optB88-vdW//r2SCAN+rVV10 gives the reaction [CH3O3S]* + Ru(tmm)(CO)3 → [CH3O3S]Ru(tmm)(CO)2* + CO (Ru(tmm)(CO)3 = tricarbonyl(trimethylenemethane)ruthenium) at a full inhibitor layer of methanesulfonic acid (bound by MeSO3H + OH* → CH3SO3* + H2O; 3.4 per nm²), less one molecule per cell, on non-crystalline SiO2 with 4.1 surface OH groups per square nanometer (1.45 nm² surface unit cell) (remark: not checked against measurements; an unconfirmed saddle; one patch of a glass that a learned potential made; the slab has a lower form) a TS energy relative to separated reactants of 0.95 eV and an activation energy E_a referenced to the adsorbed state of 2.01 eV.